{"compound": "stepped Rh(211) with one Rh atom at a depth of 0.7 Å replaced by N", "system": "off-site relaxation of N", "method": "rev-vdW-DF2", "remark": "this method missed its lab check on pure metals; metastable, as a structure with a displaced host atom lies over 1 eV lower", "substitution energy (N taken from gaseous NH3 minus 3/2 H2, Rh returned to solid Rh) [eV]": 2.13, "segregation energy (from the like site 4.5 Å deep, negative if this site is favored) [eV]": -1.40}
{"compound": "gaseous AlMe(O2CH)", "system": "name: (formato)(methyl)aluminium", "method": "ωB97M-V without VV10//ωB97X-D3(BJ)", "dipole moment [D]": 1.20}
{"compound": "Ir-substituted C54-TiSi₂(111) (Si-terminated, one Si → Ir, site depth 3.1 Å)", "system": "indices refer to a cell with a < b < c", "method": "rev-vdW-DF2", "remark": "this method missed its lab check on pure metals; the clean surface is partly reconstructed", "substitution energy (Ir taken from solid Ir, Si returned to solid Si) [eV]": 0.30, "segregation energy (from the like site 4.4 Å deep, negative if this site is favored) [eV]": -0.28}
{"compound": "α-cristobalite SiO₂(101) terminated by 4.9 non-geminal single silanol groups per nm²", "system": "reaction Hf-O-H* + ZnEt2 → Hf-O-ZnEt* + C2H6 (next cycle's ligand exchange; following O-H* + HfCl4 → O-HfCl3* + HCl and then O-HfCl3* + H2O → O-HfCl2(OH)* + HCl and then O-HfCl2(OH)* + H2O → O-HfCl(OH)2* + HCl and then O-HfCl(OH)2* + H2O → O-Hf(OH)3* + HCl; the grafted Hf is bonded to one O and one OH of the surface), surface supercell of 1.63 nm²", "method": "r2SCAN+rVV10", "Bader charge of the reacting O atom at the transition state [e]": -1.27, "Bader charge of the reacting H atom at the transition state [e]": 0.42, "Bader charge of the reacting Zn atom at the transition state [e]": 0.96, "Bader charge of the reacting C atom at the transition state [e]": -0.38}
{"compound": "Mo (molybdenum)", "space_group": "#229", "system": "H adatom on the (110) surface, unreconstructed, with the step along [1-11], on the vicinal (5 4 -1) surface with terraces 11.5 Å wide, one H per 8.1 Å of step, with H at the step, bonded to 2 Mo of the step's foot and 1 Mo of the terrace", "method": "DFT-PBEsol", "remark": "not checked against measurements; on a coarse k-mesh; may be a saddle", "energy above its best site at the step [eV]": 0.22}
{"compound": "rock salt ZnO with Mg on 58.3% of the cation sites", "system": "stress-free, one quasi-random Mg28Zn20O48 cell", "method": "DFT (r2SCAN)", "remark": "the same calculation in HSE06 missed its lab check", "theoretical band gap (counting any defect levels) [eV]": 3.1}
{"compound": "gas-phase dissociative electron attachment e⁻ + MoO(Me-amd) → Mo(Me-amd)⁻ + O", "system": "Me-amd: N,N'-dimethylacetamidinato", "method": "ωB97M-V//ωB97X-D3(BJ)", "remark": "not checked against measurements; a ground state's spin is unsure", "thermochemical threshold energy at 0 K [eV]": 6.63}
{"compound": "wurtzite zinc oxide", "system": "gallium–vacancy defect pair (Ga_Zn–V_Zn), charge -1, atom: O with 3 Zn at 1.88 to 1.89 Å, 2.1 Å from the defect", "method": "DFT (r2SCAN)", "Bader charge of O (ground state) [e]": -1.24, "change in the Bader charge of O (from the perfect crystal) [e]": 0.03}
{"compound": "zinc-doped ZrO₂ in the polar Pca2_1 phase, Zn on 6.25% of cation sites with compensating V_O on 3.12% of O sites", "system": "zero stress, single Zr₃₀Zn₂O₆₂ SQS, single domain, axis 1 ∥ long axis, axis 3 ∥ P (fluorite reference)", "method": "hybrid DFT (HSE06)", "remark": "not checked against measurements", "elastic constant C11 [GPa]": 305, "elastic constant C22 [GPa]": 373, "elastic constant C33 [GPa]": 384, "elastic constant C23 [GPa]": 128, "elastic constant C13 [GPa]": 91, "elastic constant C12 [GPa]": 118}
{"compound": "Ge-Sn bond breaking by HF(aq) in GeSn modeled as a GeH₂(OH)-SnH₃ cluster", "system": "3 added explicit waters, c(etchant) = 1 mol/L, along the associative path", "method": "ωB97M-V/C-PCM//B3LYP-D4", "remark": "this method missed its lab check", "Gibbs energy of the reactant complex relative to the separated reactants (25 °C) [kJ/mol]": 22.4, "Gibbs energy of the first transition state relative to the separated reactants (Ge-F forms and 4 H transfers, 25 °C) [kJ/mol]": 72.8, "Gibbs energy of the first intermediate relative to the separated reactants (adduct, 25 °C) [kJ/mol]": 6.9, "Gibbs energy of the second transition state relative to the separated reactants (Ge-Sn breaks and H transfer, 25 °C) [kJ/mol]": 113.0, "Gibbs energy of the second intermediate relative to the separated reactants (with the bond broken and a new group on the center, 25 °C) [kJ/mol]": 115.1, "Gibbs energy of the third transition state relative to the separated reactants (H transfer, 25 °C) [kJ/mol]": 119.6}
{"compound": "amorphous Al2O3 with 7.2 OH per nm²", "system": "reaction SiMe2Cl2 → SiMe2Cl* + Cl* (SiMe2Cl2 = dichlorodimethylsilane), 1.11 nm² cell, gas at 10 Pa", "method": "transition-state theory on HSE06-D3(BJ)//r2SCAN+rVV10", "remark": "r2SCAN+rVV10 missed its lab check on sticking probabilities; a lower path may exist; a product has no bond to the surface, and might desorb; one patch of a glass that a learned potential made; the product can fall back, so it assumes a further step that takes 1 s; the slab has a lower form; with estimated vibrations", "log10 of the net rate per site in s⁻¹, ignoring competing reactions (150 °C)": -4.0, "log10 of the net rate per site in s⁻¹, ignoring competing reactions (250 °C)": -3.4, "log10 of the net rate per site in s⁻¹, ignoring competing reactions (350 °C)": -3.0, "log10 of the net rate per site in s⁻¹, ignoring competing reactions (450 °C)": -3.5}
{"compound": "gaseous SnCl3(NHMe)", "system": "name: trichloro(methylamido)tin", "method": "binary-encounter-Bethe (BEB) theory on Hartree-Fock orbitals with an ωB97M-V threshold", "remark": "not checked against measurements", "electron-impact ionization rate coefficient (Maxwellian electrons, kT = 2 eV) [m³/s]": 2.7e-16, "electron-impact ionization rate coefficient (Maxwellian electrons, kT = 3 eV) [m³/s]": 2.6e-15, "electron-impact ionization rate coefficient (Maxwellian electrons, kT = 5 eV) [m³/s]": 2e-14, "electron-impact ionization rate coefficient (Maxwellian electrons, kT = 10 eV) [m³/s]": 1.1e-13}
{"compound": "AlMe3 adsorbed on GaN(10-10), with one OH on each top Ga and one H on each top N", "system": "molecular adsorbate, areal density 1.01 nm⁻²", "method": "ωB97M-V//r2SCAN+rVV10", "remark": "not checked against measurements", "adsorption energy (against half a free Al2Me6 molecule) [eV]": -1.02}
{"compound": "P42/nmc tetragonal Hf₀.₅Zr₀.₅O₂, La on 18.8% of cation sites, compensating O vacancies on 4.69% of O sites", "system": "no applied stress, one SQS realization with cell contents Hf₁₃Zr₁₃La₆O₆₁", "method": "hybrid DFT (HSE06)", "remark": "not checked against measurements; the tetragonal cell is distorted, and is tetragonal only on average; nearer to cubic than to tetragonal", "shortest edge of the pseudocubic cell [Å]": 5.199, "middle edge of the pseudocubic cell [Å]": 5.204, "longest edge of the pseudocubic cell [Å]": 5.204}
{"compound": "electron-impact ion-pair formation from gas-phase C₂HF giving C₂H⁺ and F⁻", "system": "parent molecule: fluoroacetylene", "method": "B2GP-PLYP-D3(BJ)//ωB97X-D3(BJ)", "remark": "not checked against measurements", "thermochemical threshold energy at 0 K [eV]": 13.75}
{"compound": "gas-phase dissociative ionization e⁻ + AlMeCl2 → AlMeCl⁺ + Cl + 2 e⁻", "method": "PBE0-D3(BJ)//ωB97X-D3(BJ)", "remark": "not checked against measurements", "thermochemical threshold energy at 0 K [eV]": 12.00}
{"compound": "dangling orbital on arsenic back-bonded to two Ga atoms close to where Al₂O₃ meets the As-terminated (001) face of GaAs", "system": "0.7 Å into the GaAs from interface 1, the upper As-terminated (001) face of GaAs against Al2O3, total charge +1, reaction: As-H + H on an anion → bare As + H2", "method": "HSE06 + transition-state theory with a kT/h prefactor", "remark": "one path at one site in one model; the bonds that change differ from those named; not checked against measurements", "log10 of the zero-point-corrected reverse rate per second (at 125 °C)": -13.4, "log10 of the zero-point-corrected reverse rate per second (at 400 °C)": -2.4}
{"compound": "C₂H₂* → CHC* + H* on the Al-terminated θ-CuAl₂(001) surface", "method": "r2SCAN+rVV10//rev-vdW-DF2", "remark": "the same calculation in rev-vdW-DF2 missed its lab check", "activation barrier from the adsorbed reactant [eV]": 1.73, "energy of the transition state relative to the gas-phase reactant [eV]": -0.74}
{"compound": "InGaZnO4", "space_group": "P2/m", "system": "N on O's site next to Sn on In's site, Ga and Zn ordered in rows, charge 0, on the O site with 1 Ga at 1.94 Å and 3 In at 2.21 to 2.23 Å and the In site with 6 O at 2.17 to 2.23 Å, atom: Ga with 4 O at 1.90 to 2.25 Å and 1 N at 1.92 Å, 1.9 Å from the defect", "method": "HSE06 ΔSCF on r2SCAN geometries", "remark": "such values missed their lab check, which had only other elements", "core-level Ga 2p binding-energy shift (relative to the perfect crystal) [eV]": -0.32}
{"compound": "gas-phase dissociative ionization e⁻ + HfCl3(OiPr) → HfCl2(OiPr) + Cl⁺ + 2 e⁻", "method": "r2SCAN-D4//ωB97X-D3(BJ)", "remark": "not checked against measurements", "thermochemical threshold energy at 0 K [eV]": 18.33}
{"compound": "CH₃-covered Ir(211)", "system": "A = 1.09 nm²", "method": "rev-vdW-DF2", "remark": "the surface itself rearranges; at best metastable in rev-vdW-DF2; a forced packing, past saturation", "work function (13.7 per nm²) [eV]": 4.57, "mean Bader charge per adsorbate (13.7 per nm²) [e]": -0.15}
{"compound": "free-standing (011) slab of monoclinic (P21/c) HfO₂ with 8 cation layers", "system": "3 × (O → 2 F) per face per cell, cell area 37 Å²", "method": "r2SCAN+rVV10", "remark": "not checked against measurements", "mean bond length in cation layer 1 (counted from the surface, mean of both faces) [Å]": 2.066, "mean bond length in cation layer 2 (counted from the surface, mean of both faces) [Å]": 2.113, "mean bond length in cation layer 3 (counted from the surface, mean of both faces) [Å]": 2.128, "mean bond length in cation layer 4 (counted from the surface, mean of both faces) [Å]": 2.129}
{"compound": "gas-phase dissociative ionization e⁻ + SnCp(OH) → Sn(OH) + Cp⁺ + 2 e⁻", "method": "B2GP-PLYP-D3(BJ)//ωB97X-D3(BJ)", "remark": "not checked against measurements", "thermochemical threshold energy at 0 K [eV]": 11.00}
{"compound": "amorphous In-Ga-Zn-O (In:Ga:Zn = 5:1:3)", "system": "O atom (neighbours Zn at 1.98 Å (which has 4 O), In at 2.14 Å (5 O), In at 2.20 Å (5 O), In at 2.27 Å (6 O); 2.69 Å from the defect) at an O vacancy holding one H (charge +1; as H on metal; the missing O was bonded to 3 In and 1 Ga; nearest metals Ga at 1.8 Å, In at 2.2 Å, In at 2.3 Å, In at 2.3 Å and In at 3.4 Å)", "method": "HSE06 on r2SCAN geometries", "remark": "such values missed their lab check; a learned potential made the glass", "quadrupole coupling C_Q of ¹⁷O [MHz]": 2.90, "field-gradient asymmetry η": 0.54}